rhombohedral GdLuO₃ (R3̄, No. 148) by DFT-r2SCAN -> shear elastic modulus 65 GPa, Young modulus 171 GPa
orthorhombic AlNbZr₂ (Cmcm, No. 63) by DFT-r2SCAN -> shear elastic modulus 41 GPa, Young modulus 111 GPa
Cu2Ta4O11 (C2) by r2SCAN+U -> shear elastic modulus 42 GPa, Young modulus 117 GPa
Hf4Zr2Mo2ON (I4/mmm) by DFT-r2SCAN -> shear elastic modulus 77 GPa, Young modulus 201 GPa
monoclinic CuGdLaO₆Ti (Pc, No. 7) by r2SCAN+U -> shear elastic modulus 72 GPa, Young modulus 187 GPa
tetragonal La₃Lu₅Pd₄ (P4/mmm, No. 123) by DFT-r2SCAN -> shear elastic modulus 29 GPa, Young modulus 75 GPa
orthorhombic CuKO₂ (Pmmm, No. 47) by DFT-r2SCAN -> shear elastic modulus 32 GPa, Young modulus 82 GPa
orthorhombic CrN₄Zn₃ (Pmn2₁, No. 31) by DFT-r2SCAN -> shear elastic modulus 69 GPa, Young modulus 182 GPa
monoclinic RbRh₅S₈ (C2/m, No. 12) by DFT-r2SCAN -> shear elastic modulus 36 GPa, Young modulus 93 GPa
tetragonal Ba₂O₆SbSn (I4/mmm, No. 139) by r2SCAN+rVV10 -> shear elastic modulus 86 GPa, Young modulus 217 GPa
tetragonal Ag₂Na₄O (I4/mmm, No. 139) by DFT-r2SCAN -> shear elastic modulus 19 GPa, Young modulus 48 GPa
B2P2O7F2 (C2) by DFT-r2SCAN -> shear elastic modulus 29 GPa, Young modulus 67 GPa
monoclinic Hf₅N₅Sc (C2/m, No. 12) by DFT-r2SCAN -> shear elastic modulus 143 GPa, Young modulus 357 GPa
orthorhombic AlGeSc (Cmcm, No. 63) by DFT-r2SCAN -> shear elastic modulus 63 GPa, Young modulus 155 GPa
tetragonal AlNaO₂ (I4̄2d, No. 122) by DFT-r2SCAN -> shear elastic modulus 43 GPa, Young modulus 110 GPa
hexagonal MoPa₄Ti (P6/mmm, No. 191) by DFT-PBEsol -> shear elastic modulus 84 GPa, Young modulus 209 GPa